Computed values

r2SCAN predicts that Sr₂PdZn₃Sn₄ in P4̄m2 has a mean Bader basin volume (Sr) of 20.5 Å³, a mean Bader basin volume (Pd) of 24.2 Å³, a mean Bader basin volume (Zn) of 19.7 Å³ and a mean Bader basin volume (Sn) of 29.1 Å³.